First-principles data

rev-vdW-DF2 run on bare rutile GeO2(110), ordered monolayer of the amine C4H11N (R-NH2 → RNH2*, R = butyl), 4.2 molecules per nm², 3 per cell (remark: not checked against measurements; sensitive to the slab's thickness; not every molecule is bonded to the surface) finished: reaction energy per molecule relative to the uncoated surface and gas-phase molecules (negative = favorable) = -1.67 eV, SAM formation energy per area vs the unfunctionalized surface and gas-phase precursor (favorable when negative) = -7.0 eV/nm²
rev-vdW-DF2 run on HCOO adsorbed on Ir(111) precovered with 2.9 CH2CHCH2 per nm², 1.03 nm² cell finished: minimum bond length from adsorbed-species oxygen to surface iridium = 2.13 Å, longest oxygen-carbon bond length in the adsorbate = 1.27 Å, C–H bond distance in the adsorbate = 1.11 Å
r2SCAN+rVV10 run on single Cd atom on free-standing ML 1T-HfSe₂ with a top-bottom Se vacancy pair at the shortest possible separation, at the transition state for passing through finished: energy cost of deforming the sheet = 0.45 eV
PBEsol on HSE06 geometries run on wurtzite GaN in P63mc, Ca on Ga's site, charge 0, spin 1/2, about Cs symmetry, nucleus: Ga with 4 N at 1.93 to 1.95 Å, 3.38 Å from the atom with the most spin (remark: the isotropic part lacks core polarization) finished: gallium-69 contact hyperfine constant = -14.7 MHz, Ga-69 dipolar hyperfine constant A_dip (A∥ = A_iso + 2A_dip) = 0.56 MHz
RPBE//r2SCAN+rVV10 run on GaF3(01-12) with one added GaF3 unit, ligand transfer F* + SiCl4 → Cl* + SiFCl3, which hands Cl to the added Ga atom (originally bonded to 6 F), 2.01 nm² cell (remark: not checked against measurements; includes a rearrangement after desorption; the product has a lower form) finished: reaction energy of the product desorption step = -1.38 eV
HSE06 on r2SCAN geometries run on indium gallium oxide (amorphous, 2 In per 1 Ga), O atom (bonded to 4 In; 3.28 Å from the defect) at interstitial H (charge -1; as H on metal; nearest metals In at 1.8 Å, In at 2.0 Å, Ga at 2.4 Å, Ga at 3.3 Å and Ga at 3.6 Å) (remark: such values missed their lab check; a learned potential made the glass; usually not the lowest form at this charge) finished: ¹⁷O quadrupolar coupling constant C_Q = 3.50 MHz
r2SCAN+rVV10 run on SF₆ on fluorinated anatase TiO₂(101) (5.2 terminal and 5.2 bridging F per nm²), coverage 0.86 per nm², intact (remark: not checked against measurements) finished: adsorbate binding energy Eb (more negative = stronger binding) = -0.26 eV
HISS run on O_i point defect near the interface of a-ZrO₂ on a-Al₂O₃, 4.9 Å into the amorphous Al2O3 from interface 1, bonded to 2 Al + 1 O at charge +2, bonded to 4 Al at charge -2, Fermi level at the VBM of amorphous ZrO2, against O2 molecules (remark: one site in one model; includes a wider rearrangement of the stack; not converged with the cell's size; not checked against measurements) finished: formation energy of the defect with charge q = -1 = 3.89 eV
rev-vdW-DF2 run on the reaction cyclo[C(CH)CHCHCHCH]* → cyclo[CCHCHCHCH]* + CH* on Si-terminated HfSi(210) (axes b < c < a) (remark: not checked against measurements) finished: reaction energy with each species adsorbed separately = -0.29 eV
r2SCAN-D4/SMD//B3LYP-D4 run on breaking of the Ge-Si bond in a cluster model of SiGe, Ge(OH)F₂-SiH₃, on reaction with HF₂⁻ in the aqueous phase, 3 further explicit waters, etchant at 1 mol/L, associative path (remark: this method missed its lab check; in ωB97M-V/SMD it lies below a neighboring minimum, so is no barrier from that side) finished: ΔG(TS2, Ge–F formation + H transfer) vs. separated reactants at 25 °C = 22.5 kJ mol⁻¹
r2SCAN on r2SCAN+rVV10 geometries run on V-substituted 2H-MoTe₂ (P63/mmc, 4.17% of Mo replaced, N_V = 5.4×10²⁰ cm⁻³), bulk layered crystal, periodic array of neutral dopants, at the undoped r2SCAN+rVV10 lattice, no spin-orbit coupling (remark: the same calculation in HSE06 missed its lab check; the sampled k-points may miss some valleys) finished: hole optical mass in the jellium-doped pure host at equal carrier density = 1.25 mₑ, unscreened plasma frequency ħω_p (undoped host, same hole density, compensating jellium) = 0.772 eV
LAK on r2SCAN geometries run on indium zinc oxide (amorphous, 1 In per 3 Zn), O atom (neighbours Zn at 1.95 Å (which has 3 O), Zn at 1.98 Å (4 O), Zn at 2.10 Å (3 O), In at 2.22 Å (6 O), Zn at 2.41 Å (4 O); 2.23 Å from the defect) at an O vacancy with one H 3.7 Å away (charge -1; as H on metal; the missing O was bonded to 4 Zn; the metals nearest to the vacant site are Zn at 1.3 Å, Zn at 1.7 Å, Zn at 1.7 Å, Zn at 2.8 Å and In at 3.3 Å) (remark: such values missed their lab check; a learned potential made the glass; it may ionize in a larger cell; metals trap two of the electrons, and in HSE06 such forms are almost never as stable as charge +1; includes a lasting rearrangement of the glass; the sign means little, as η is near 1) finished: ¹⁷O quadrupolar coupling constant C_Q = -1.90 MHz, asymmetry ηQ of the quadrupole coupling tensor = 0.74
collision theory for hard spheres 5 Å across run on gas-phase GeH₄ activation by Rh(acac) leading to the oxidative addition product RhH(GeH₃)(acac), acac: acetylacetonate (remark: not checked against measurements; no saddle was found, and the real rate may be far lower; needs a change of spin, so may be far slower; may be far slower at low pressure) finished: log10 of the upper-bound rate coefficient in cm³/(molecule·s) at the high-pressure limit (HPL) for the singlet route at 100 °C = -9.5, log10 of the upper-bound rate coefficient in cm³/(molecule·s) at the high-pressure limit (HPL) for the singlet route at 200 °C = -9.5, log10 of the upper-bound rate coefficient in cm³/(molecule·s) at the high-pressure limit (HPL) for the singlet route at 300 °C = -9.4, log10 of the upper-bound rate coefficient in cm³/(molecule·s) at the high-pressure limit (HPL) for the singlet route at 400 °C = -9.4
r2SCAN meta-GGA run on IrAl (CsCl prototype), Σ3 (111)[1-10] symmetric tilt grain boundary, Zn on Ir site, substituting on the most compressed Ir site, one solute atom per 0.62 nm² (remark: not checked against measurements) finished: solute segregation energy, referenced to a substitutional site in bulk IrAl (negative values favour segregation) = -0.31 eV
RPBE//r2SCAN+rVV10 run on initially bare 4H-SiC(11-20), after adsorbing 3.7 I per nm², removal of one surface atom as SiI(g), 1.07 nm² cell (remark: not checked against measurements; an upper bound) finished: ΔE_rem (minimum over sites found, any ligands supplied by the surface) = 6.90 eV
r2SCAN on HSE06 geometries run on A-La₂O₃, Fe_La, charge +2, spin 7/2, about Cs symmetry, nucleus: O with 5 La at 2.64 to 2.78 Å and 3 O at 2.66 to 3.02 Å, 3.28 Å from the atom with the most spin, mean of 2 alike (remark: in a test radical the isotropic part was over 25% off the all-electron value) finished: ¹⁷O hyperfine coupling (Axx + Ayy + Azz)/3 = -12.7 MHz, ¹⁷O anisotropic hfi parameter (A∥ − a)/2 = -16.0 MHz